{"compound": "gaseous SiBr(OMe)3⁻", "system": "doublet, anion of: bromotrimethoxysilane", "method": "ωB97X-D3(BJ)", "remark": "the ion is at best metastable", "zero point energy (ZPE) [eV]": 3.491}
{"compound": "amorphous Ga-Zn oxide (Ga:Zn = 1:5)", "system": "O atom (neighbours Ga at 1.84 Å (which has 4 O), Zn at 1.87 Å (3 O), Zn at 1.94 Å (4 O); 2.41 Å from the defect) at an O vacancy (charge +2; the missing O was bonded to 1 Ga and 3 Zn; nearest metals Zn at 2.1 Å, Zn at 2.2 Å, Zn at 2.3 Å, Ga at 2.4 Å and Zn at 3.5 Å)", "method": "LAK on r2SCAN geometries", "remark": "such values missed their lab check; a learned potential made the glass; includes a lasting rearrangement of the glass", "nuclear quadrupole coupling constant C_Q of ¹⁷O [MHz]": 4.62, "electric-field-gradient (EFG) asymmetry η": 0.24}
{"compound": "a free-standing (100) film of 7 cation layers cut from polar orthorhombic (Pca21) ZrO2", "system": "polar axis c, bare", "method": "one-shot HSE06 on r2SCAN+rVV10 orbitals and geometries", "remark": "not checked against measurements; the k-mesh can miss a band edge", "depth of the bulk conduction band minimum below the mean vacuum level of the two faces [eV]": 2.94}
{"compound": "reaction Ta(N(CH3)2)3N* + H* → Ta(N(CH3)2)2N* + HN(CH3)2* on N-terminated ε-TaN(10-11)", "method": "optB88-vdW//rev-vdW-DF2", "remark": "this method puts whole depositions too far uphill", "ΔE_rxn (species adsorbed separately) [eV]": -0.14}
{"compound": "molybdenum cluster (n = 5) on a bare NiAl(110) substrate", "system": "unreacted adsorbed state", "method": "r2SCAN+rVV10", "remark": "this method missed its lab check", "energy of the heaped or upright form less the flat-lying form [eV]": 0.05}
{"compound": "lutetium nickel boride (LuNi4B)", "space_group": "#191", "experiment": "a = 4.934, c = 6.918 Å (298 K)", "method": "r2SCAN", "lattice constant a [angstrom]": 4.884, "unit-cell edge length c [angstrom]": 6.864}
{"compound": "an O vacancy near the interface of amorphous Al2O3 on amorphous InGaZn4O7", "system": "3.7 Å into the amorphous InGaZn4O7 from interface 1, at a site bonded to 1 In + 3 Zn", "method": "HSE06", "remark": "one site in one model; one charge is only metastable; the glass itself may hold the carrier; not converged with the cell's size; a lower structure may be missing; this method missed its lab check; includes rebonding", "vertical trap level E_T − E_V(a-InGaZn4O7) for charge +1 → +2 [eV]": 0.51, "lattice relaxation energy following the vertical +1 → +2 transition [eV]": 1.97, "mass-weighted distortion ΔQ (+2/+1) [amu^½ Å]": 16.9}
{"compound": "isolated neutral La–W atom pair", "system": "ΔE = E_pair − ΣE_atom, lowest electronic state identified", "method": "scalar-relativistic MP2", "remark": "not checked against measurements; less sure, as one determinant describes the pair poorly", "interaction potential at an internuclear distance of 0.9 Å [eV]": 493.8, "interaction potential at an internuclear distance of 1 Å [eV]": 307.5}
{"compound": "amorphous In-Zn oxide (In:Zn = 1:3)", "system": "O atom (of a hydroxyl; neighbours Zn at 2.08 Å (which has 4 O), Zn at 2.09 Å (4 O), In at 2.32 Å (5 O); H at 0.974 Å; 0.97 Å from the defect) at an O vacancy holding two H (charge +2; as one H on metal and a hydroxyl; the missing O was bonded to 3 In and 1 Zn; nearest metals Zn at 2.1 Å, In at 2.1 Å, In at 2.2 Å, In at 2.7 Å and Zn at 2.8 Å)", "method": "LAK ΔSCF on r2SCAN geometries", "remark": "a learned potential made the glass; without the cell's charged background, about 0.2 eV higher per unit of positive charge", "O 1s chemical shift in binding energy, referenced to the average of all O sites in the defect-free film [eV]": 1.73}
{"compound": "the gas-phase reaction [GaMe2(SMe)]2 → 2 GaMe2(SMe)", "method": "a collision-limit estimate on r2SCAN-D4//PBE0-D3(BJ)", "remark": "not checked against measurements", "maximum possible log10 k∞ at 200 °C, k∞ in s⁻¹": 4.6, "maximum possible log10 k∞ at 300 °C, k∞ in s⁻¹": 7.2, "maximum possible log10 k∞ at 400 °C, k∞ in s⁻¹": 9.0}
{"compound": "Si(111), with one H on each top Si atom", "system": "band of the bend of SiH bonded to three Si (6 modes per cell) at the reacting site after the step Si-H* + MoO2Cl2 → Si-MoO2Cl* + HCl, 1.2 nm² cell", "method": "rev-vdW-DF2", "remark": "the product may have lower forms", "intensity-weighted average harmonic wavenumber [cm-1]": 603}
{"compound": "coincidence interface of Ir(111) with O-terminated α-quartz SiO2(0001)", "system": "commensurate 13:4 interface supercell, rotated 13.9°, SiO2 strained -0.4%/-0.4%", "method": "r2SCAN", "remark": "an idealized interface; the partner has distorted", "lowest formation energy of an interfacial Ir vacancy (against bulk Ir) [eV]": 0.40, "lowest formation energy of an interfacial Ir interstitial (against bulk Ir) [eV]": 0.84}